DFT results

Calculations on SnBiSbTe₄ (No. 160) with optB88-vdW (remark: doubtful: it includes the strain energy of another functional's geometry) yield a formation energy of -0.22 eV per atom.

Calculations on Ta2NbIr (Fm-3m) with PET-OMAD-S (machine-learned potential) yield a formation energy of -0.36 eV per atom.